Simulation summary

According to r2SCAN+rVV10, PaCl5 in C2/c has a bulk modulus B<sub>0</sub> of 13 GPa.
At the r2SCAN level, RbBa2P5O15 in Pc shows a bulk modulus B<sub>0</sub> of 42 GPa.
At the r2SCAN+rVV10 level, rhombohedral In3 Te4 Y1 in R-3m, rhombohedral shows a bulk modulus B<sub>0</sub> of 37 GPa.
At the r2SCAN level, cubic Al3 C1 Zr3 in Fd-3m, cubic shows a bulk modulus B<sub>0</sub> of 135 GPa.
According to r2SCAN+rVV10, triclinic C<sub>7</sub>H<sub>8</sub>ClCuN<sub>3</sub>O<sub>2</sub> in P-1, triclinic has a bulk modulus B<sub>0</sub> of 21 GPa.
At the r2SCAN+rVV10 level, tetragonal As4 Mg1 Sn2 Zn1 in I-4, tetragonal shows a bulk modulus B<sub>0</sub> of 60 GPa.
According to r2SCAN, La3Co2Si3 in P21/m has a bulk modulus B<sub>0</sub> of 56 GPa.
According to r2SCAN, tetragonal Co1 Cr1 Mn2 in P4/mmm, tetragonal has a bulk modulus B<sub>0</sub> of 120 GPa.
At the r2SCAN+rVV10 level, rhombohedral As1 Hf2 Se2 in R-3m, rhombohedral shows a bulk modulus B<sub>0</sub> of 49 GPa.
At the r2SCAN level, trigonal C3 Ti1 Zr2 in P-3m1, trigonal shows a bulk modulus B<sub>0</sub> of 237 GPa.
According to r2SCAN, hexagonal Ga1 Ir1 Nb1 in P-62m, hexagonal has a bulk modulus B<sub>0</sub> of 228 GPa.
According to r2SCAN, orthorhombic La3 N1 Pd1 in Pnma, orthorhombic has a bulk modulus B<sub>0</sub> of 73 GPa.
According to r2SCAN, hexagonal Al2 Ca1 Ni3 in P6/mmm, hexagonal has a bulk modulus B<sub>0</sub> of 116 GPa.
According to r2SCAN, tetragonal Al2 Mg1 Mn1 Rh2 Ti2 in P-4m2, tetragonal has a bulk modulus B<sub>0</sub> of 142 GPa.
As measured, ZnSiO3 (ilmenite) has a bulk modulus of 216 GPa (K' assumed 4, static compression XRD). At the r2SCAN level, orthorhombic ZnSiO<sub>3</sub> pyroxene shows a bulk modulus B<sub>0</sub> of 65 GPa.
According to r2SCAN+rVV10, La4BiSbS2 in P2/m has a bulk modulus B<sub>0</sub> of 68 GPa.
At the r2SCAN+rVV10 level, triclinic C<sub>8</sub>H<sub>20</sub>Cu<sub>3</sub>N<sub>2</sub>O<sub>14</sub>P<sub>4</sub> in P-1, triclinic shows a bulk modulus B<sub>0</sub> of 35 GPa.
According to r2SCAN, tetragonal In1 O1 Sc1 Y2 in P4/mmm, tetragonal has a bulk modulus B<sub>0</sub> of 91 GPa.
According to r2SCAN, rhombohedral Al9 Ba1 Ca2 in R-3m, rhombohedral has a bulk modulus B<sub>0</sub> of 60 GPa.
According to r2SCAN, Ca2RhPdN in P4/mmm has a bulk modulus B<sub>0</sub> of 87 GPa.
According to r2SCAN, tetragonal Hf1 Mg4 Y5 in P4/mmm, tetragonal has a bulk modulus B<sub>0</sub> of 47 GPa.
According to r2SCAN, tetragonal Ge1 Ir4 Sn1 Zn2 in P4/mmm, tetragonal has a bulk modulus B<sub>0</sub> of 230 GPa.
At the r2SCAN level, orthorhombic Cu1 Ga1 Pt2 in Cmmm, orthorhombic shows a bulk modulus B<sub>0</sub> of 212 GPa.
According to r2SCAN, Ni6Zn2C in Fm-3m has a bulk modulus B<sub>0</sub> of 207 GPa.